Calculated properties

[HSE06 + SOC] Ag₃AsSe₄ (space group I4̄2m), holes: Seebeck coefficient α for a doping density of 1e+18/cm³ at 900 K = -85 μV/K, Seebeck coefficient α for a doping density of 1e+19/cm³ at 900 K = 462 μV/K, Seebeck coefficient α for a doping density of 1e+20/cm³ at 900 K = 337 μV/K, Seebeck coefficient α for a doping density of 1e+21/cm³ at 900 K = 168 μV/K
[HSE06 + SOC] YBiO₃ (space group R3c), holes: Seebeck coefficient α for a doping density of 1e+18/cm³ at 900 K = 830 μV/K, Seebeck coefficient α for a doping density of 1e+19/cm³ at 900 K = 632 μV/K, Seebeck coefficient α for a doping density of 1e+20/cm³ at 900 K = 433 μV/K, Seebeck coefficient α for a doping density of 1e+21/cm³ at 900 K = 235 μV/K
[HSE06 + SOC] ordered Mg₀.₂Hg₀.₈S (space group I4̄m2), holes: Seebeck coefficient α for a doping density of 1e+18/cm³ at 900 K = 598 μV/K, Seebeck coefficient α for a doping density of 1e+19/cm³ at 900 K = 501 μV/K, Seebeck coefficient α for a doping density of 1e+20/cm³ at 900 K = 306 μV/K, Seebeck coefficient α for a doping density of 1e+21/cm³ at 900 K = 131 μV/K
[r2SCAN + SOC] beta-GaTe, holes (remark: The undoped crystal's own electrons and holes change the coefficient by 10 μV/K or more up to 10¹⁸ per cm³ at 600 K and up to 10¹⁹ at 900 K, and the second set's often at heavier doping and lower temperature too. Those values hang on the gap, and on giving electrons and holes the same relaxation time. r2SCAN usually makes a gap too narrow. HSE06 gives these bands a gap of 0.78 eV): Seebeck coefficient α for a doping density of 1e+18/cm³ at 900 K = 9 μV/K
[r2SCAN + SOC] ordered GeTe₀.₈Se₀.₂ (space group I4/mmm), electron carriers (remark: The undoped crystal's own electrons and holes change the coefficient by 10 μV/K or more up to 10¹⁹ per cm³ at 300 K, up to 10²⁰ at 600 K and up to 10²⁰ at 900 K, and the second set's often at heavier doping and lower temperature too. Those values, of which some even have their sign reversed, hang on the gap, and on giving electrons and holes the same relaxation time. r2SCAN usually makes a gap too narrow. HSE06 gives these bands a gap of 0.25 eV): Seebeck coefficient α for a doping density of 1e+19/cm³ at 900 K = 53 μV/K, Seebeck coefficient α for a doping density of 1e+20/cm³ at 900 K = -101 μV/K
[HSE06 + SOC] Bi4GeTe7 (space group P-3m1), electrons: Seebeck coefficient α for a doping density of 1e+18/cm³ at 900 K = 7 μV/K, Seebeck coefficient α for a doping density of 1e+19/cm³ at 900 K = -22 μV/K
[HSE06 + SOC] CdI2-type NiO₂, holes: Seebeck coefficient α for a doping density of 1e+18/cm³ at 900 K = 849 μV/K, Seebeck coefficient α for a doping density of 1e+19/cm³ at 900 K = 650 μV/K, Seebeck coefficient α for a doping density of 1e+20/cm³ at 900 K = 452 μV/K, Seebeck coefficient α for a doping density of 1e+21/cm³ at 900 K = 254 μV/K
[r2SCAN + SOC] ZnS (space group P3m1), electron carriers: Seebeck coefficient α for a doping density of 1e+18/cm³ at 900 K = -429 μV/K, Seebeck coefficient α for a doping density of 1e+19/cm³ at 900 K = -237 μV/K, Seebeck coefficient α for a doping density of 1e+20/cm³ at 900 K = -90 μV/K